First-principles data

Calculations on Sc2InGa2N5 (P-1) with DFT (PBEsol) yield a volume per atom of 10.9 Å³ per atom.
With r2SCAN+rVV10, we obtain for Si2C3 (Imm2) (at 2 GPa) a volume per atom of 10.1 Å³ per atom.
Calculations on Pt$_{4}$NiCd (P4/mmm) with MACE-MPA-0 (machine-learned potential) yield a volume per atom of 15.5 Å³ per atom.
With DFT (PBEsol), we obtain for Zr2WNb2C5 (R-3m) a volume per atom of 11.4 Å³ per atom.
With r2SCAN meta-GGA, we obtain for IrCoGe2Si2 (R-3m) a volume per atom of 14.8 Å³ per atom.
Calculations on Mg$_{6}$FeS$_{6}$O$_{2}$ (I4/mmm) with DFT (PBEsol) yield a volume per atom of 16.4 Å³ per atom.
With rev-vdW-DF2, we obtain for KNiRhCl$_{6}$ (P$\bar{3}$1m) a volume per atom of 24.7 Å³ per atom.
Calculations on N (Pa$\bar{3}$) with rev-vdW-DF2 (remark: doubtful: two programs disagree under rev-vdW-DF2) yield a volume per atom of 20.8 Å³ per atom.
Calculations on Ge$_{3}$Si$_{4}$C$_{3}$ (R3m) (+4.5% [11$\bar{2}$0] uniaxial strain) with r2SCAN meta-GGA yield a volume per atom of 15.4 Å³ per atom.
With PET-OMat-S (machine-learned potential), we obtain for MoFe$_{2}$Ni$_{5}$ (I4/mmm) a volume per atom of 11.6 Å³ per atom.
With MACE-MPA-0 (machine-learned potential), we obtain for TiWAl$_{6}$ (C2/m) a volume per atom of 14.9 Å³ per atom.
With PET-OMat-S (machine-learned potential), we obtain for Hf8Cr (I4/mmm) a volume per atom of 21.2 Å³ per atom.